DFT results

gas-phase reaction SiHBr3 → SiHBr2 + Br by ωB97M-V//PBE0-D3(BJ) -> bond dissociation enthalpy at 298 K 373.8 kJ/mol, Gibbs energy of reaction at 298 K and 1 bar 330 kJ/mol, Gibbs energy of reaction at 500 K and 1 bar 300 kJ/mol, Gibbs energy of reaction at 700 K and 1 bar 270 kJ/mol
gas-phase reaction GeH2(NHMe2) → GeH2 + HNMe2 by PBE0-D3(BJ) (remark: not checked against measurements) -> bond dissociation enthalpy at 298 K 124.2 kJ/mol, reaction entropy at 298 K and 1 bar 154 J/(mol K)